1. ZnHgS2 (space group R-3m): MACE-MPA-0 (machine-learned potential) lowest optical phonon at the zone centre (negative if imaginary) -106.5 cm⁻¹
2. orthorhombic TaNbO5 (space group Pmn21): PBE calculated smallest direct gap 2.891 eV
3. zinc-blende ZnS (space group F-43m), +2.4% strain along [111], no Poisson relaxation: PBEsol lowest optical phonon at the zone centre (negative if imaginary) 263.5 cm⁻¹, mean electronic relative permittivity 6.086, long-wavelength refractive index (mean over directions) 2.467 [measured: unstrained ZnS (cubic, F-43m): refractive index = 2.36 (polycrystal, at 600 nm, CVD, hot isostatically pressed, multispectral grade); unstrained ZnS (zincblende, F-43m): electronic permittivity = 5.14]
4. trigonal ordered In0.5Ga0.25Al0.25Sb (space group P3m1): PBE energy of formation -0.11 eV per atom
5. monoclinic ordered Sn1.5Ge0.5SiN4 (space group Pm), -1.5% isotropic strain within the (001) plane: PBE lattice constant a 8.208 Å, lattice constant b 3.159 Å, lattice constant c 8.410 Å, density 5.151 g/cm³, mean distance to the nearest neighbour 1.848 Å, shortest distance from Sn to its first shell of neighbours 1.981 Å
6. SbNbSe4, freestanding sheet: PBE+rVV10L density of states within about 0.2 eV of the Fermi level 0.207 states/eV per atom
7. rhombohedral Zn2TiGeO6 (space group R3), same cell size and shape as Zn2SnGeO6: PBE+U (remark: doubtful) hole mass (harmonic mean over directions) 2.304 m_e
8. SnC2Si9 (space group P3), +2% biaxial strain in the (0001) plane: HSE06@PBE calculated smallest direct gap 1.789 eV